First-principles data

Compound & Symmetry & Method & Remark & Heat of formation [eV atom⁻¹] \\
\hline
Ca3O7V2 & I4/mmm & LDA & doubtful: it includes the strain energy of another functional's geometry & -3.17 \\